DFT results

Crystal, Space group, Case, Functional, Remark, Net spin moment of the cell [μB], Largest spin moment on one atom [μB]
Lu2ScAlO6, No. 12, "Zr_Sc center, 1/4 substitution", TASK, -, 1, 0.545
rock-salt PbTe, -, "Re_Pb center, 6.25% Re substitution", DFT (r2SCAN), -, 1.049, 0.879
HFeO2, No. 1, "neutral V_O center (site 4 of 4), 32-atom simulation cell", r2SCAN+rVV10, -, 0.000, 3.950
TiP2O6F2, P-3, "Ge substituting for P, 1 in 6", r2SCAN+D3(BJ), "doubtful: the moment doesn't fit the electron count, so bands are partly filled on this k-mesh", 0.778, 0.049